First-principles data

the Σ33 (441)[1-10] symmetric tilt grain boundary in fcc Rh was studied in r²SCAN (remark: a lower structure may exist; may depend on the cell's size), where its radius of the largest interstitial hole, to the nearest nucleus equals 2.16 angstrom.
Within r²SCAN, the asymmetric 85° (1 -1 0 1)/(-5 6 -1 -7) grain boundary in hcp Ru is found to have a radius of the largest empty sphere, measured to the nearest nucleus of 2.07 angstrom.
the Σ31 (651)[-111] symmetric tilt grain boundary in CsCl-type RhAl was studied in r²SCAN, where its radius of the largest interstitial hole, to the nearest nucleus equals 2.11 angstrom.
Within r²SCAN, the Σ35 (513)[11-2] symmetric tilt grain boundary in CsCl-type NiAl is found to have a radius of the largest interstitial hole, to the nearest nucleus of 2.06 angstrom.
the Σ67(337)[1-10] symmetric tilt grain boundary of fcc Cu was studied in r²SCAN (remark: a lower structure may exist; may depend on the cell's size), where its radius of the largest interstitial hole, to the nearest nucleus equals 1.92 angstrom.
the FCC Ir grain boundary (Σ9, asymmetric tilt, axis [1-10], planes (11 11 -1)/(-1-11)) was studied in r²SCAN, where its radius of the largest interstitial hole, to the nearest nucleus equals 2.15 angstrom.
Within r²SCAN, the Σ89 (13 3 0)[001] symmetric tilt grain boundary in bcc Mo is found to have a radius of the largest interstitial hole, to the nearest nucleus of 2.31 angstrom.